compound	space group	method	remark	formation enthalpy [eV atom⁻¹]
RuCoNiSi6	I4mm	r2SCAN	-	-0.37
GeTiN2	R-3m	PW91	doubtful: it includes the strain energy of another functional's geometry	-0.50